First-principles data

thermal ALD of CuAl2 on Al-terminated θ-CuAl2(001) from Cu(P(CH3)3)(acac), then Al(C2H5)3, doses: 10 Pa for 2 s then 100 Pa for 10 s, with 5 s purges, acac: acetylacetonate by a mean-field microkinetic model on rev-vdW-DF2 (worse than guessing on published processes) (remark: this model missed its lab check; the precursor already loosens a ligand as it lands; the model has no sink for the precursor's carbon, so any that stays limits growth; saturation is unsure, as dense layers rebuild the surface; no growth of CuAl2, with solid Al2O3 favoured; that may be false, as this functional puts deposition too far uphill) → net Al GPC at 100 °C 0.00 atoms/nm², net Cu GPC at 100 °C 0.00 atoms/nm², net Al GPC at 200 °C 0.00 atoms/nm², net Cu GPC at 200 °C 0.00 atoms/nm²
thermal ABC-type ALD of CoAl (A = Co(CO)3(NO), B = AlCl3, C = H2) on Al/Co-terminated CoAl(110), doses: 10 Pa for 2 s then 100 Pa for 10 s then 100 Pa for 10 s, with 5 s purges by a mean-field microkinetic model on optB88-vdW//rev-vdW-DF2 (worse than guessing on published processes) (remark: this model missed its lab check; growth from the precursor alone may be false; the model has no sink for the precursor's carbon, so any that stays limits growth; saturation is unsure, as dense layers rebuild the surface; self-limited growth, off the film's composition, with solid Al2O3 favoured) → net Al GPC at 400 °C 0.094 atoms/nm², net Co GPC at 400 °C 1.2 atoms/nm²
RuH2(PF3)4/AlCl3/H2 thermal ALD of RuAl (dosed in that order) on Al-terminated RuAl(100), doses: 10 Pa for 2 s then 100 Pa for 10 s then 100 Pa for 10 s, with 5 s purges by a mean-field microkinetic model on rev-vdW-DF2 (worse than guessing on published processes) (remark: this model missed its lab check; growth from the precursor alone may be false; no growth of RuAl, with solid RuP2 favoured; that may be false, as this functional puts deposition too far uphill) → net Al GPC at 100 °C 0.00 atoms/nm², net Ru GPC at 100 °C 0.00 atoms/nm², net Al GPC at 200 °C 0.00 atoms/nm², net Ru GPC at 200 °C 0.00 atoms/nm²
thermal ALD of Al3Sc on Al/Sc-terminated Al3Sc(111) from Sc(Me-amd)Cp2, then AlI3, then H2, doses: 10 Pa for 2 s then 100 Pa for 10 s then 100 Pa for 10 s, with 5 s purges, Me-amd: N,N'-dimethylacetamidinate by a mean-field microkinetic model on optB88-vdW//rev-vdW-DF2 (worse than guessing on published processes) (remark: this model missed its lab check; the model has no sink for the precursor's carbon, so any that stays limits growth; saturation is unsure, as dense layers rebuild the surface; etching, with solid C favoured; that may be false, as this functional puts deposition too far uphill; the amount may depend on the film's assumed reach) → net Al GPC at 400 °C -11 atoms/nm², net Sc GPC at 400 °C -3.8 atoms/nm²
thermal ALD of Al3Ti on Al-terminated Al3Ti(110) from Ti(N(CH3)2)3Cp, then Al(CH3)3, then H2, doses: 10 Pa for 2 s then 100 Pa for 10 s then 100 Pa for 10 s, with 5 s purges by a mean-field microkinetic model on RPBE//rev-vdW-DF2 (worse than guessing on published processes) (remark: this model missed its lab check; the model has no sink for the precursor's carbon, so any that stays limits growth; saturation is unsure, as dense layers rebuild the surface; the cycles deposit an excess of the co-reactant's metal, with solid C favoured; the co-reactant alone keeps depositing its own metal) → net Al GPC at 400 °C 6.7 atoms/nm², net Ti GPC at 400 °C 0.00 atoms/nm²
Al3Ta on Al-terminated Al3Ta(110) (thermal ALD, pulse order: Ta(CH3)3Cl2, Al(CH3CH(CH2)CH3)3), doses: 10 Pa for 2 s then 100 Pa for 10 s, with 5 s purges by a mean-field microkinetic model on optB88-vdW//rev-vdW-DF2 (worse than guessing on published processes) (remark: this model missed its lab check; growth from the precursor alone may be false; the model has no sink for the precursor's carbon, so any that stays limits growth; saturation is unsure, as dense layers rebuild the surface; growth, off the film's composition, with solid Al4C3 favoured; the co-reactant alone keeps depositing its own metal) → net Al GPC at 100 °C 28 atoms/nm², net Ta GPC at 100 °C 2.8 atoms/nm²
RhAl thermal ALD on Al/Rh-terminated RhAl(110) using sequential RhCl3, Al(N(CH3)2)3 and H2 pulses, doses: 10 Pa for 2 s then 100 Pa for 10 s then 100 Pa for 10 s, with 5 s purges by a mean-field microkinetic model on r2SCAN+rVV10//rev-vdW-DF2 (worse than guessing on published processes) (remark: this model missed its lab check; growth from the precursor alone may be false; saturation is unsure, as dense layers rebuild the surface; unlimited, CVD-like growth from an endless supply of gas, off the film's composition; the amount may depend on the film's assumed reach) → net Al GPC at 300 °C 30 atoms/nm², net Rh GPC at 300 °C 17 atoms/nm²
thermal ALD of TiAl on Al-terminated γ-TiAl(110) from TiCl4, then Al(CH3CH(CH2)CH3)3, doses: 10 Pa for 2 s then 100 Pa for 10 s, with 5 s purges by a mean-field microkinetic model on r2SCAN+rVV10//rev-vdW-DF2 (worse than guessing on published processes) (remark: this model missed its lab check; saturation is unsure, as dense layers rebuild the surface; the slab's lower magnetic state isn't used; growth, off the film's composition, with solid TiC favoured; the co-reactant alone keeps depositing its own metal; the outcome rests on a by-product's vapour pressure, which is very unsure) → net Al GPC at 200 °C 3.0 atoms/nm², net Ti GPC at 200 °C 1.4 atoms/nm²
thermal ALD of IrAl on Al/Ir-terminated IrAl(110) from Ir(CH2CHCH2)3, then Al(CH3)3, then H2, doses: 10 Pa for 2 s then 100 Pa for 10 s then 100 Pa for 10 s, with 5 s purges by a mean-field microkinetic model on optB88-vdW//rev-vdW-DF2 (worse than guessing on published processes) (remark: this model missed its lab check; the model has no sink for the precursor's carbon, so any that stays limits growth; self-limited growth, off the film's composition) → net Al GPC at 400 °C 17 atoms/nm², net Ir GPC at 400 °C 0.94 atoms/nm²